With HSE, we obtain for a vacancy on the O sublattice in delafossite AgAlO2 (R-3m) (remark: further charges may be stable) a transition level above valence band (+2/+1) of 1.02 eV, a transition level below conduction band (+2/+1) of 1.78 eV, a transition level above valence band (+1/0) of 1.59 eV and a transition level below conduction band (+1/0) of 1.21 eV. With r2SCAN with HSE06 band edges, we obtain for a N-on-S substitution in CdGaAsS (R3m) a transition level above valence band (0/-1) of 0.04 eV and a transition level below conduction band (0/-1) of 1.35 eV. With r2SCAN with HSE06 band edges, we obtain for the Zn self-interstitial in CaZn2As2 (P-3m1) (remark: further charges may be stable) a transition level above valence band (+2/+1) of 0.20 eV, a transition level below conduction band (+2/+1) of 1.09 eV, a transition level above valence band (+1/0) of 0.52 eV and a transition level below conduction band (+1/0) of 0.77 eV. Calculations on the Li interstitial in rock-salt MgSe with r2SCAN with HSE06 band edges yield a transition level above valence band (+1/0) of 2.64 eV and a transition level below conduction band (+1/0) of 0.01 eV. With HSE, we obtain for a F-on-S substitution in SiSeS (P21/c) a transition level above valence band (+1/0) of 1.61 eV, a transition level below conduction band (+1/0) of 2.09 eV, a transition level above valence band (0/-1) of 2.25 eV and a transition level below conduction band (0/-1) of 1.44 eV. Calculations on a Si-on-Y substitution in cubic Y2O3 with r²SCAN (remark: some electrons of Si_Y(-2) may be the host's own) yield a transition level above valence band (-1/-2) of 4.70 eV. With HSE, we obtain for F on S's site in K2ZnSb(SH)S3 (P-1) (site 2i at 0.22 0.61 0.95) a transition level above valence band (+1/-1) of 2.20 eV and a transition level below conduction band (+1/-1) of 1.49 eV. Calculations on a vacancy on the Zn sublattice in orthorhombic ZnGeN2 (Pna21) with HSE yield a transition level above valence band (-1/-2) of 1.39 eV and a transition level below conduction band (-1/-2) of 1.86 eV. Calculations on a vacancy on the In sublattice in In6MoO12 (R-3) with HSE (remark: further charges may be stable) yield a transition level above valence band (+2/+1) of 1.79 eV, a transition level below conduction band (+2/+1) of 1.88 eV, a transition level above valence band (+1/-3) of 1.82 eV and a transition level below conduction band (+1/-3) of 1.85 eV. With r2SCAN with HSE06 band edges, we obtain for Pr on Al's site in Al5As3S3 (Pmm2) (site 2g at 0 0.35 0.03) (remark: 4f levels left out) a transition level above valence band (+1/0) of 0.07 eV and a transition level below conduction band (+1/0) of 2.23 eV. Calculations on the S self-interstitial in YPSe3S (P-1) with HSE yield a transition level above valence band (+2/0) of 0.14 eV and a transition level below conduction band (+2/0) of 2.01 eV. Calculations on a B antisite on the Al site in Cu2AlBSe4 (I-4) with r2SCAN with HSE06 band edges yield a transition level above valence band (0/-2) of 2.38 eV and a transition level below conduction band (0/-2) of 0.25 eV. Calculations on the H interstitial in xenotime TbPO4 with HSE (remark: 4f levels left out) yield a transition level above valence band (+1/-1) of 4.83 eV and a transition level below conduction band (+1/-1) of 3.05 eV. With HSE, we obtain for a P-on-S substitution in KPt2S3 (R-3m) a transition level above valence band (+1/0) of 0.57 eV, a transition level below conduction band (+1/0) of 1.55 eV, a transition level above valence band (0/-1) of 1.19 eV and a transition level below conduction band (0/-1) of 0.92 eV. With r2SCAN+rVV10 with HSE06 band edges, we obtain for a F-on-O substitution in C16H13ClO2S (P-1) (Wyckoff 2i, at 0.31 0.68 0.3 in direct coordinates) a transition level above valence band (+1/0) of 0.72 eV, a transition level below conduction band (+1/0) of 2.76 eV, a transition level above valence band (0/-1) of 1.68 eV and a transition level below conduction band (0/-1) of 1.80 eV. Calculations on a vacancy on the Br sublattice in K2(OH)Br (P21/m) with r2SCAN with HSE06 band edges yield a transition level above valence band (+1/0) of 3.95 eV and a transition level below conduction band (+1/0) of 1.22 eV.